Task: estimate the PBEsol result for a neutral vacant aluminum site (Va_Al) (site 1 of 2) in Y₂Al₃N₅ in R-3m (40-site supercell).
Answer: average outward displacement of the defect's nearest neighbors 0.136 angstrom and max. displacement of host atoms 0.150 angstrom

Task: estimate the PBEsol result for the (010) Ga₂AlP₂As surface in Cm (7.8 Å slab).
Answer: electron affinity χ 4.27 eV

Q: What does r2SCAN give for a tellurium-for-bismuth substitution (Te_Bi) in BaMg₂Bi₂ in P-3m1 (1 in every 12 substituted)?
A: The substitution energy E_sub is -0.35 eV.

Q: What does r²SCAN+rVV10 give for the (010) surface of TiTaO4 in Cmmm (13.5 Å film)?
A: The work function is 4.32 eV.

Q: What does PBEsol give for the (100) TiMoSi₂ surface in Pmn2₁ (4.0 Å slab)?
A: The work function is 4.53 eV.

Task: estimate the r2SCAN result for Cu₂Ag₂SO in Cmm2.
Answer: atomic volume 18.4 A^3/atom

Task: estimate the PBE result for the (100) surface of WMoN in I-4m2 (8.5 Å film).
Answer: work function 4.01 eV

Task: estimate the AM05 result for szomolnokite (H₂FeSO₅) (remark: not the ground state).
Answer: maximum atom-resolved spin moment 3.569 μ_B

Q: What does r2SCAN give for a neutral vacant oxygen site (Va_O) in Au₂O in Pn-3m (24-atom cell, Au-rich growth conditions)?
A: The energy of formation is 0.31 eV.

Q: What does LDA give for neutral antisite scandium on the indium sublattice (Sc_In) in Sc₃In₂N₅ in Immm (30-atom supercell, elemental reference states) (remark: doubtful: it includes the strain energy of another functional's geometry)?
A: The energy of formation is -4.76 eV.

Task: estimate the PBEsol result for a germanium-for-silicon substitution (Ge_Si) in Co₃NiSi₈ in I4/mmm (6.25% Ge substitution).
Answer: unit-cell edge length a 5.337 angstrom, length of lattice vector c 10.68 angstrom, mean distance between the dopant and its 4 nearest neighbours 2.344 angstrom and change in average atomic volume 0.927 %

Task: estimate the r2SCAN result for the (100) surface of anatase HfO2 in I41/amd (8.0 Å film).
Answer: mean distance to the closest neighbouring atom 1.981 angstrom, film thickness (nucleus to nucleus) 6.210 angstrom and minimum distance between any two atoms 1.925 angstrom

Q: What does r2SCAN give for a neutral vacant indium site (Va_In) (site 1 of 3) in In₅AlN₆ in R3 (24-atom supercell, elemental reference states) (remark: doubtful: it includes the strain energy of another functional's geometry)?
A: The energy of formation is 6.20 eV.

Task: estimate the HSE06@PBE result for the (100) CdZn₂S₂Se surface in Imm2 (8.0 Å slab).
Answer: calculated direct band gap 2.799 eV

Q: What does r2SCAN give for Sr₂TiSnO₆ in Fm-3m?
A: The formation energy per atom is -2.96 eV/atom.

Q: What does PBE+D3(BJ) give for a sheet of WMoTe4 in Pmn21 (2 layers)?
A: The mean distance to the closest neighbouring atom is 2.740 angstrom, the vertical distance between the top and bottom atoms is 11.00 angstrom and the average spacing between adjacent layers is 6.840 angstrom.

Q: What does PBE give for the (001) K₂SnTe₃ surface in Cmce (8.8 Å slab)?
A: The valence band maximum below the vacuum level is 5.34 eV.

Q: What does LDA give for Sn2GeC2Si7 in Cm (remark: doubtful: it includes the strain energy of another functional's geometry)?
A: The alloy formation enthalpy from the Cm parent compounds Sn₂Ge₃Si₇ and Sn₂C₃Si₇ is 136.1 meV atom⁻¹.

Task: estimate the LDA result for a sheet of As (under +2% of biaxial strain in its plane).
Answer: valence band maximum below the vacuum level 4.33 eV

Q: What does PBEsol give for nickel on a lattice site (Ni_Ru) in face-centered cubic Ru (1 in every 27 substituted)?
A: The substitution energy E_sub is 0.15 eV.

Task: estimate the PBEsol result for the (10-11) surface of SnP3 in R-3m (5.4 Å film).
Answer: surface energy per unit area 0.40 J/m^2

Q: What does PBE give for a mercury-for-aluminum substitution (Hg_Al) in Li₂VAlO₄ in P2/m (1 in every 4 substituted)?
A: The unit-cell edge length a is 5.204 angstrom, the lattice parameter b is 2.910 angstrom, the length of lattice vector c is 5.215 angstrom, the mean distance between the dopant and its 6 nearest neighbours is 2.306 angstrom and the change in average atomic volume is 5.847 %.

Task: estimate the PBE result for the (100) MnP-type NiGe surface (5.3 Å slab).
Answer: DOS within ~0.2 eV of E_F 0.519 states/eV per atom

Q: What does revPBE give for the (110) fcc Cu surface (7.6 Å slab) (remark: doubtful: it includes the strain energy of another functional's geometry)?
A: The surface energy per unit area is 1.40 J/m^2.
In the lab, Cu (Fm-3m) shows a mean surface energy of 1.7 J/m² (approximate, solid-vapour).

Q: What does r2SCAN give for chalcopyrite MgGeAs₂?
A: The mass per unit volume is 4.158 g cm⁻³, the mean distance to the closest neighbouring atom is 2.482 angstrom, the unit-cell edge length a is 5.957 angstrom, the length of lattice vector c is 11.11 angstrom and the mean interatomic distance between magnesium and its 4 nearest neighbouring atoms is 2.612 angstrom.

Q: What does PBE+D3(BJ) give for a fluorine-for-oxygen substitution (F_O) (site 2 of 4) in RhPtO₄ in P3m1 (1 in every 16 substituted)?
A: The unit-cell edge length a is 3.117 angstrom, the length of lattice vector c is 8.500 angstrom, the mean distance between the dopant and its 3 nearest neighbours is 2.216 angstrom and the change in average atomic volume is 0.355 %.

Q: What does PBE give for the (100) surface of Pt3Se4Te2 in C2/m (6.7 Å film) (remark: doubtful)?
A: The DOS within ~0.2 eV of E_F is 0.356 states/eV per atom.

Task: estimate the HSE06@PBE result for the (11-20) surface of InAl2P2As in P3m1 (4.0 Å film).
Answer: electron affinity χ 3.42 eV

Task: estimate the PBEsol result for a zirconium-for-scandium substitution (Zr_Sc) in YScInN₃ in P3m1 (1 in every 4 substituted).
Answer: unit-cell edge length a 3.314 angstrom, length of lattice vector c 8.009 angstrom, mean distance between the dopant and its 6 nearest neighbours 2.265 angstrom and change in average atomic volume 0.229 %

Task: estimate the PBEsol result for ScIn₂AlN₄ in Cm.
Answer: K_0 150 GPa

Task: estimate the PBEsol result for InBPAs in P3m1.
Answer: DOS within ~0.2 eV of E_F 0.082 states/eV per atom

Q: What does HSE06@PBE give for a two-dimensional crystal of Zn₃Pb₂SiCl₁₈?
A: The calculated bandgap energy is 2.76 eV.